Simulation summary

We ran DFT-PBEsol on wurtzite AlP [P63mc] (-2.25% biaxial strain in the (0001) plane) (remark: doubtful) and found that its average electron effective mass is 0.33 m_0. When Sr2NiWO6 [I4/m] (-2% uniaxial strain along [001]) is calculated with DFT-PBEsol (remark: doubtful), the average electron effective mass is 0.72 m_0. When RbSr2BiO5 [No. 71] is calculated with hybrid DFT (HSE06), the average electron effective mass is 0.53 m_0. When Mg3SnSi2O8 [No. 12] is calculated with PBEsol+U, the average electron effective mass is 2.19 m_0. When SnSe [No. 11] is calculated with DFT (LDA) (remark: doubtful), the average electron effective mass is 0.12 m_0. When Lu2AlNbO7 [Cm] is calculated with SCAN (remark: doubtful), the average electron effective mass is 2.65 m_0. When unstrained Nb2O5 (phase not stated) is measured, the electron mass is 3 m_e (density-of-states). When M-Nb2O5 [I4/mmm] (-1% uniaxial strain along [110]) is calculated with r2SCAN+SOC, the average electron effective mass is 0.53 m_0. When tetragonal Zn3P2 (-2.4% [001] uniaxial strain) is calculated with DFT (r2SCAN), the average electron effective mass is 0.17 m_0. We ran mTASK on YAl2GaN4 [Cmmm] and found that its average electron effective mass is 0.41 m_0. We ran DFT-PBEsol on KBiHfTiO6 [No. 216] (remark: doubtful) and found that its average electron effective mass is 0.28 m_0. When Ga2Al3N5 [No. 44] (shear strain of +2.25% between the [001] and [100] directions) is calculated with mBJ, the average electron effective mass is 0.30 m_0. When Ga3N2P [No. 155] (keeping the Ga3N2As lattice) is calculated with hybrid DFT (HSE06), the average electron effective mass is 0.28 m_0.